Within ωB97M-V/C-PCM//B3LYP-D4, the aqueous oxidation of the Si-Si bond of SiH2(OH)-Si(GeH3)3 (a cluster model of SiGe) by HO2⁻ (3 further explicit waters, etchant at 1 mol/L, multistep oxidation) (remark: this method missed its lab check) is found to have a maximum Gibbs energy rise from the reactants or any minimum to a later transition state at 25 °C of 25.3 kJ mol⁻¹ and a log10 of the Eyring rate constant per bond (s⁻¹) at 25 °C and 1 M etchant of 8.4.

Sn–O bond cleavage in the tin silicate cluster model Sn(OH)3–OSi(OH)3 by aqueous H2O2 with the reagent's O–O bond left intact (3 further explicit waters, etchant at 1 mol/L, a path on which the metal first binds the new group) was studied in ωB97M-V/SMD//B3LYP-D4 (remark: this method missed its lab check; the metal has fewer neighbors than in many solids, so may react far more easily than its film; the metal may hold too few waters; ωB97M-V's barriers on metals are below measured ones; forms with a further bridge, which can be much lower, were left out), where its maximum Gibbs energy rise from the reactants or any minimum to a later transition state at 25 °C equals 52.6 kJ mol⁻¹ and its log10 of the Eyring rate constant per bond (s⁻¹) at 25 °C and 1 M etchant equals 3.6.

the aqueous cleavage of the Si-Si bond of Si(OSiH3)3-SiH3 (a cluster model of silicon under its native oxide) by water (3 further explicit waters, in pure water, associative path) was studied in ωB97M-V/C-PCM//B3LYP-D4 (remark: this method missed its lab check), where its maximum Gibbs energy rise from the reactants or any minimum to a later transition state at 25 °C equals 122.9 kJ mol⁻¹ and its decadic logarithm of the Eyring–Polanyi rate per bond in s⁻¹ at 25 °C in neat water equals -8.7.

Within ωB97M-V/SMD//B3LYP-D4, the aqueous cleavage of the Si-Si bond of Si(OH)3-SiH3 (a cluster model of silicon) by OH⁻ (6 further explicit waters, etchant at 1 mol/L, an alternative to the lowest path found, associative path) (remark: this method missed its lab check) is found to have a maximum Gibbs energy rise from the reactants or any minimum to a later transition state at 25 °C of 55.3 kJ mol⁻¹.

the acid hydrolysis of the Si–Br bond in SiH2(SiH3)–Br (a cluster model of halogen-etched silicon) by H3O⁺ in aqueous solution (3 further explicit waters, etchant at 1 mol/L, associative path) was studied in r²SCAN-D4/SMD//B3LYP-D4 (remark: this method missed its lab check; rough, as its top isn't a saddle; probably too high, as the hydronium must stay beside the bond), where its maximum Gibbs energy rise from the reactants or any minimum to a later transition state at 25 °C equals 55.0 kJ mol⁻¹ and its log10 of the Eyring rate constant per bond (s⁻¹) at 25 °C and 1 M etchant equals 3.2.

the breaking of the Si-N bond by OH⁻(aq) in SiN_x modeled as the cluster Si(OH)3-NHSiH3 (3 further explicit waters, etchant at 1 mol/L, associative path) was studied in r²SCAN-D4/SMD//B3LYP-D4 (remark: this method missed its lab check; ωB97M-V's Si-N barriers are far below those from measured etch rates), where its maximum Gibbs energy rise from the reactants or any minimum to a later transition state at 25 °C equals 52.4 kJ mol⁻¹ and its log10 of the Eyring rate constant per bond (s⁻¹) at 25 °C and 1 M etchant equals 3.6.

Within PBE0-D3(BJ)/SMD//B3LYP-D4, the aqueous cleavage of the Si-Ge bond of Si(OSiH3)2(GeH3)-GeH3 (a cluster model of SiGe under its native oxide) by F⁻ (3 further explicit waters, etchant at 1 mol/L, an alternative to the lowest path found, associative path) (remark: this method missed its lab check; ωB97M-V's barriers for Ge and SiGe are far above those from measured etch rates) is found to have a maximum Gibbs energy rise from the reactants or any minimum to a later transition state at 25 °C of 59.9 kJ mol⁻¹.

the aqueous cleavage of the Ge-Ge bond of GeF3-GeH3 (a cluster model of germanium) by F⁻ (3 further explicit waters, etchant at 1 mol/L, an alternative to the lowest path found, associative path) was studied in ωB97M-V/SMD//B3LYP-D4 (remark: this method missed its lab check; rough, as a constrained structure stands in for a saddle; ωB97M-V's barriers for Ge and SiGe are far above those from measured etch rates), where its maximum Gibbs energy rise from the reactants or any minimum to a later transition state at 25 °C equals 146.7 kJ mol⁻¹.